[r²SCAN-D4//ωB97X-D3(BJ)] gas-phase dissociative electron attachment e⁻ + MoCl3(NEt2) → MoCl3⁻ + NEt2 (remark: not checked against measurements): reaction threshold energy from thermochemistry at 0 K = 0.58 eV